Simulation summary

According to SCAN, TiRhAl2 (space group R-3m) has an electronic density of states near the Fermi level (within about 0.2 eV) of 0.936 states/eV per atom and a ⟨v_F⟩ of 3.139 10⁵ m/s.
At the PBE level, ScCrH2 (space group Pmmm) shows an electronic density of states near the Fermi level (within about 0.2 eV) of 0.405 states/eV per atom, a ⟨v_F⟩ of 3.282 10⁵ m/s, a spin polarisation near the Fermi level of -12.89 % and a largest single-site spin moment (m_max) of 1.778 μB.
At the LAK level, BaFe2PAs (space group I4mm) (uniaxial strain ∥ [110]: +1.2%) shows an electronic density of states near the Fermi level (within about 0.2 eV) of 0.556 states/eV per atom.
In the lab, Co (phase not stated) shows an ordered moment of 1.71 μB (for Co, spin moment, 3d plus 4s, neutron diffraction). According to WC, Co (space group Fd-3m) has an electronic density of states near the Fermi level (within about 0.2 eV) of 1.163 states/eV per atom, a spin polarisation near the Fermi level of -73.03 % and a largest single-site spin moment (m_max) of 1.849 μB.
At the BLYP level, YCoGa5 (space group P4/mmm) (under 3 GPa pressure) shows an electronic density of states near the Fermi level (within about 0.2 eV) of 0.294 states/eV per atom.
At the PBE level, ZrSi4Ge5 (space group I-4m2) shows an electronic density of states near the Fermi level (within about 0.2 eV) of 0.264 states/eV per atom.
At the PBE+rVV10L level, TaSnS3Se (space group P3m1) shows an electronic density of states near the Fermi level (within about 0.2 eV) of 0.449 states/eV per atom.
At the PBE level, Ti2GaAl (space group P4/mmm) (+0.75% biaxial strain in the (001) plane) shows an electronic density of states near the Fermi level (within about 0.2 eV) of 0.825 states/eV per atom, a strain energy per atom of 0.803 meV per atom and an average in-plane normal stress (+ tensile, − compressive) of 1.331 GPa.
According to PBE, Si5Ge3Sn2 (space group R3m) ((0001) biaxial strain, ε = +0.75%) has an electronic density of states near the Fermi level (within about 0.2 eV) of 0.062 states/eV per atom, a strain energy per atom of 1.053 meV per atom and an average in-plane normal stress (+ tensile, − compressive) of 1.040 GPa.
At the RPBE level, Si2CGe (space group R3m) (under biaxial strain of +4.5% in the (0001) plane, other dimensions fixed) shows an electronic density of states near the Fermi level (within about 0.2 eV) of 0.062 states/eV per atom.
At the PBE level, Ni3Cu3Sn2 (space group R-3m) (under 10 GPa pressure) shows an electronic density of states near the Fermi level (within about 0.2 eV) of 0.403 states/eV per atom.
According to PBE, SrPd2Ga2 (space group I4/mmm) has an electronic density of states near the Fermi level (within about 0.2 eV) of 0.552 states/eV per atom, a Hill-averaged shear modulus G_H of 13.66 GPa, an E_Hill of 38.24 GPa, an elastic stiffness coefficient c11 of 85.33 GPa, an elastic stiffness coefficient c12 of 39.30 GPa and an elastic stiffness coefficient c13 of 64.72 GPa.
According to LDA (VWN), Hg2TeS (space group R-3m) (remark: doubtful) has an electronic density of states near the Fermi level (within about 0.2 eV) of 0.534 states/eV per atom and a ⟨v_F⟩ of 6.040 10⁵ m/s.
At the PBE level, TiGa2AlP4 (space group Pm) shows an electronic density of states near the Fermi level (within about 0.2 eV) of 0.424 states/eV per atom, a spin polarisation near the Fermi level of 40.37 % and a largest single-site spin moment (m_max) of 0.422 μB.
At the PBEsol level, B2 RhAl (remark: doubtful) shows an electronic density of states near the Fermi level (within about 0.2 eV) of 0.257 states/eV per atom.
According to PBEsol, NbMoCN (space group P3m1) (uniaxial strain ∥ [1-100]: +3%) has an electronic density of states near the Fermi level (within about 0.2 eV) of 0.285 states/eV per atom, a strain energy per atom of 11.27 meV per atom and a stress along the uniaxial loading direction (positive for tension) of 11.70 GPa.
At the PBE level, Pt2Ge3 (space group P-3m1) shows an electronic density of states near the Fermi level (within about 0.2 eV) of 0.485 states/eV per atom, a directionally averaged bare plasma frequency of 6.831 eV, an intraband plasma energy for polarisation parallel to the basal plane of 7.337 eV, a Drude plasma frequency for light polarized along c of 5.685 eV, a ⟨ρλ⟩ (orientational average) of 9.101 10⁻¹⁶ Ω m² and a basal-plane ρλ of 8.003 10⁻¹⁶ Ω m².
According to PBEsol, Nb5CN4 (space group R-3m) has an electronic density of states near the Fermi level (within about 0.2 eV) of 0.484 states/eV per atom.
According to PBE, TaNbC (space group P3m1) ((0001) biaxial strain, ε = -0.75%) has an electronic density of states near the Fermi level (within about 0.2 eV) of 0.284 states/eV per atom.
At the r2SCAN level, HfMoN2 (space group P-6m2) shows an electronic density of states near the Fermi level (within about 0.2 eV) of 0.581 states/eV per atom and a ⟨v_F⟩ of 2.874 10⁵ m/s.
According to r2SCAN, PtNi2 (space group P21/m) (spin-unpolarized) has an electronic density of states near the Fermi level (within about 0.2 eV) of 2.244 states/eV per atom and an energy with respect to the ferromagnetically initialized state of 151.7 meV per Ni atom.
According to r²SCAN+rVV10, VPt2S6 (space group C2/m) (same cell size and shape as VPt2Se6) has an electronic density of states near the Fermi level (within about 0.2 eV) of 0.449 states/eV per atom, a spin polarisation near the Fermi level of 52.23 % and a largest single-site spin moment (m_max) of 1.558 μB.
According to optB88-vdW, WN (space group P63/mmc) (uniaxial strain ∥ [1-100]: +0.75%) has an electronic density of states near the Fermi level (within about 0.2 eV) of 0.331 states/eV per atom.
According to optB88-vdW, NbSTe (space group P-3m1) has an electronic density of states near the Fermi level (within about 0.2 eV) of 0.783 states/eV per atom.